Computed values

GaN(101̄0) with all top-layer Ga and N atoms singly terminated by OH and H, respectively, etch step *Ga + *NH + HF(g) + H2O(g) → *Ga-F + *NH-H + H2O(g) (HF splitting its H-F bond over Ga and NH, with H2O as the proton's relay), 0.99 nm² cell by r²SCAN+rVV10 -> vibrational zero-point term in the energy of co-adsorption of both unreacted molecules 0.17 eV